Calculations on cubic WSe3 [Pm-3m, no. 221] with DFT-PBEsol yield a density of states N(E) averaged over approximately EF ± 0.2 eV of 0.685 states/eV per atom, a G_Hill of 31.60 GPa, a Hill-averaged Young's modulus of 84.23 GPa, a stiffness matrix element C11 of 188.7 GPa, a stiffness matrix element C12 of 31.56 GPa and a stiffness matrix element C44 of 15.32 GPa.

Calculations on monoclinic Ni3Sn2Sb2 [C2/m, no. 12] with DFT-r2SCAN yield a density of states N(E) averaged over approximately EF ± 0.2 eV of 0.397 states/eV per atom.

Calculations on orthorhombic HgB2CSn [Pmn21, no. 31] with DFT-r2SCAN yield a density of states N(E) averaged over approximately EF ± 0.2 eV of 0.240 states/eV per atom.

With PW91, we obtain for monoclinic ScTiCu2 [Pm, no. 6] (on the lattice of ScZrCu2) a density of states N(E) averaged over approximately EF ± 0.2 eV of 0.979 states/eV per atom and an average band velocity magnitude at EF of 1.732 10⁵ m/s.

With r2SCAN+rVV10, we obtain for orthorhombic TaMoRhCo [Pmmm, no. 47] (at 7.5 GPa) a density of states N(E) averaged over approximately EF ± 0.2 eV of 0.775 states/eV per atom and an average band velocity magnitude at EF of 5.246 10⁵ m/s.

Calculations on FeCo2Pt3Ni2 [P4mm] with RPBE yield a density of states N(E) averaged over approximately EF ± 0.2 eV of 1.246 states/eV per atom, a spin polarization near EF of -64.70 % and a highest spin moment of any atom of 2.833 μ_B.

With DFT-PBEsol, we obtain for tetragonal MnCu3N [P4/mmm, no. 123] (remark: not the ground state) a density of states N(E) averaged over approximately EF ± 0.2 eV of 0.449 states/eV per atom, a spin polarization near EF of -50.66 % and a highest spin moment of any atom of 2.947 μ_B.

With DFT-PBEsol, we obtain for a sheet of Re2VS4Se2 (+1% biaxial strain in its plane) a density of states N(E) averaged over approximately EF ± 0.2 eV of 0.350 states/eV per atom, an E_strain of 2.006 meV per atom and a mean normal membrane stress (tension positive) of 1.257 N/m.